Task: estimate the r2SCAN+rVV10 result for BaCu [P6₃/mmc, #194].
Answer: reflectance at 450 nm 40 %, reflectance at 550 nm 54 %, reflectance at 633 nm 68 % and reflectance at 650 nm 67 %

Q: What does r²SCAN give for Pd₃Sc₃Zn₂ [P6₃/mcm, #193]?
A: The reflectance at 450 nm is 42 %, the reflectance at 550 nm is 56 %, the reflectance at 633 nm is 63 % and the reflectance at 650 nm is 65 %.

Task: estimate the r²SCAN result for Hf2Co3Ru [R-3m].
Answer: reflectance at 450 nm 62 %, reflectance at 550 nm 61 %, reflectance at 633 nm 60 % and reflectance at 650 nm 60 %

Task: estimate the r²SCAN result for GeNi₂Pt₂Si [P4mm, #99].
Answer: reflectance at 450 nm 46 %, reflectance at 550 nm 51 %, reflectance at 633 nm 53 % and reflectance at 650 nm 52 %

Task: estimate the r²SCAN result for Ba₄In₅SnSr [P-6m2, #187].
Answer: reflectance at 450 nm 50 %, reflectance at 550 nm 53 %, reflectance at 633 nm 56 % and reflectance at 650 nm 56 %

Task: estimate the r²SCAN result for AlAu₂Ca [Pnma, #62].
Answer: reflectance at 450 nm 59 %, reflectance at 550 nm 58 %, reflectance at 633 nm 60 % and reflectance at 650 nm 61 %

Q: What does r²SCAN give for ordered In₀.₅Ga₀.₅O [R-3m, #166]?
A: The reflectance at 450 nm is 46 %, the reflectance at 550 nm is 39 %, the reflectance at 633 nm is 35 % and the reflectance at 650 nm is 35 %.

Task: estimate the r²SCAN result for Ta2NbMo5 [I4/mmm].
Answer: reflectance at 450 nm 56 %, reflectance at 550 nm 54 %, reflectance at 633 nm 58 % and reflectance at 650 nm 59 %

Task: estimate the r²SCAN result for LaMgGeH [P4/nmm].
Answer: reflectance at 450 nm 56 %, reflectance at 550 nm 52 %, reflectance at 633 nm 51 % and reflectance at 650 nm 51 %

Task: estimate the r²SCAN result for TiCoPdZn [P4mm].
Answer: reflectance at 450 nm 50 %, reflectance at 550 nm 51 %, reflectance at 633 nm 55 % and reflectance at 650 nm 54 %

Task: estimate the r²SCAN result for GaNbTi₂ [Cmcm, #63].
Answer: reflectance at 450 nm 52 %, reflectance at 550 nm 54 %, reflectance at 633 nm 54 % and reflectance at 650 nm 54 %

Q: What does r²SCAN give for CoGe₃Sc₂ [Cm, #8]?
A: The reflectance at 450 nm is 50 %, the reflectance at 550 nm is 53 %, the reflectance at 633 nm is 57 % and the reflectance at 650 nm is 57 %.